a learned potential (on structures that it relaxed and DFT didn't) gives 6H-Ba$_{4}$Ta$_{2}$O$_{9}$ in P6$_{3}$/m, hexagonal (ion: Ag, by: interstitial, directions: 1) a MLFF-predicted migration energy E$_{m}$ of Ag_i along the easiest route of 0.70 eV.